Q: What does PBE+U give for rhombohedral thallium vanadium fluoride Tl5VF8 (R-3m)?
A: The formation enthalpy is -2.35 eV atom⁻¹.